First-principles data

[r2SCAN] palladium in #225, point defect Ar_i, other low-energy configuration (not the ground-state site), Ar next to 6 Pd, Pd host atoms pushed off lattice sites, d = 1.38 Å to nearest ideal Pd site (remark: run without spin, though r2SCAN would give the crystal moments): Ar Bader charge = -0.08 e, volume of the Ar atom's Bader basin = 13.0 Å³
[PBEsol on r2SCAN geometries] zirconium monocarbide in #225, Au diffusion via vacancies, Zr sublattice, paired with V_Zr, rich limits at the elemental references or the onset of spontaneous vacancy formation, other compounds not considered (remark: the same calculation in r2SCAN missed its lab check; an upper bound; a lower path may be missing; diffusion in real samples may be far faster): activation energy of diffusion with equilibrium vacancies, Zr-rich = 9.22 eV, activation energy of diffusion with equilibrium vacancies, C-rich = 8.26 eV
[r2SCAN] zinc-blende ZnSe in F-43m, K on Zn's site: r_min(K–Se), charge state q = +1 = 3.09 angstrom, K displacement from the ideal lattice site, charge state +1 = 1.21 angstrom, r_min(K–Se), charge state q = 0 = 2.82 angstrom, K displacement from the ideal lattice site, charge state 0 = 1.05 angstrom
[r2SCAN+rVV10//rev-vdW-DF2] the reaction Ru(C2H5)Cp(CO)2* → Ru(CH3CH)Cp(CO)2* + H* on Ru(10-15) precovered with 8.9 CO per nm², 1.69 nm² cell (remark: the same calculation in rev-vdW-DF2 missed its lab check on clean surfaces' barriers; any barrier to entering the layer is left out; the top lies below the separated reactants or products): saddle-point energy with respect to the gaseous reactant = -3.02 eV
[optB88-vdW//rev-vdW-DF2] dissociation of adsorbed Ti(CH3)Cl3 into adsorbed Ti(CH2)Cl3 and adsorbed H on the Al-terminated (110) surface of Al3Ti precovered with 17.1 H per nm², slab area 1.4 × 10⁻¹⁴ cm² per cell (remark: the same calculation in rev-vdW-DF2 missed its lab check on clean surfaces' barriers; the search may have missed a lower arrangement of the layer; a lower path may have been missed; any barrier to entering the layer is left out): saddle-point energy with respect to the gaseous reactant = 0.08 eV
[PBEsol ΔSCF on r2SCAN+rVV10 geometries] amorphous SiO2 with 4.1 OH groups/nm², Cl atom (in Cl2Mo; bonded to Mo; Cl-Mo 2.27 Å) of the adsorbed product of the step O-H* + (O)2MoCl3* → (O)3MoCl2* + HCl (earlier: MoCl5 binds at O-H and loses Cl as HCl, then the grafted group loses Cl as HCl to another O-H), adsorption density 0.69 nm⁻² (remark: not checked against measurements; one small patch, and a learned potential made the glass; the surface is metastable, as it has a lower form; the product may have lower forms): Cl 2p3/2 binding energy minus that of Cl bonded to H in gaseous HCl = -2.61 eV
[CCSD(T)//PBE0-D3(BJ)] gas-phase reaction AlMe2(O2CH) → AlMe2 + O2CH (remark: not checked against measurements; a large T1 diagnostic; the program warned about an electronic state): bond dissociation enthalpy at 298 K = 593.3 kJ/mol
[HSE06] interstitial O near the interface of amorphous HfO2 on amorphous Al2O3, 1.9 Å into the amorphous Al2O3 from interface 1, bonded to 1 Al + 2 Hf at charge +2, bonded to 2 Al + 1 Hf at charge -2 (remark: one site in one model): net spin moment, q = 0 = 0.00 μ_B, O–O bond length, the shortest bond of the O atom, in charge state 0 = 1.418 angstrom, IAO atomic charge of O for the defect in charge state 0 = -0.42 e